## cubic ZnCoRhTi [F-43m, cubic]
hybrid DFT (HSE06) results
remark: without LO-TO splitting
ω_max(Γ): 258 cm^-1

## monoclinic Ni10Mg2As3P [C2, monoclinic], +3% biaxial strain in the (010) plane
HSEsol results
theoretical energy gap: 0.0 eV

## orthorhombic Al6CuNiPt2 [Amm2, orthorhombic]
PET-OMat-S (machine-learned potential) results
ΔHf: -0.6 eV per atom

## Ti2TaV3C4 [P-3m1]
MACE-MPA-0 (machine-learned potential) results
volume per atom: 12 Å³ per atom

## 3R-MoSe2 [R3m, rhombohedral]
DFT (LDA) results
volume per atom: 20 Å³ per atom

## BaMnSb2 [P4/nmm]
PET-OMat-S (machine-learned potential) results
ΔHf: -0.5 eV per atom

## orthorhombic Co2MgAsP [Fmm2, orthorhombic], Fmm2 order
PET-OMat-S (machine-learned potential) results
ΔHf: -0.4 eV per atom

## orthorhombic Co4Fe2Si3Ge [Pmm2, orthorhombic], -1% uniaxial strain along [001]
DFT-PBEsol results
average DOS within approximately ±0.2 eV of the Fermi level: 0.760 states/eV per atom
spin polarization near the Fermi level: -28.31 %
highest spin moment of any atom: 1.963 μ_B
E(ε) − E(0): 1.234 meV atom⁻¹
σ_uniaxial (tensile > 0): -2.974 GPa

## trigonal SiSn [P-3m1, trigonal]
evGW@r2SCAN results
remark: doubtful
theoretical Eg (direct): 0.853 eV

## orthorhombic AuLaCaSSe2 [Cmcm, orthorhombic], at 6 GPa
DFT (r2SCAN) results
remark: doubtful
electron effective mass m*: 0.31 m_e

## Au6Sn5 [C2/m]
DFT-PBEsol results
length of lattice vector a: 29.90 Å
unit-cell edge length b: 4.173 Å
lattice parameter c: 3.785 Å
mass density: 12.49 g/cm^3
avg. NN distance rNN: 2.806 Å
lattice parameter β (conventional cell): 90.06 degrees

## CuTlSeS [P-4]
SCAN results
average DOS within approximately ±0.4 eV of the Fermi level: 0.171 states/eV per atom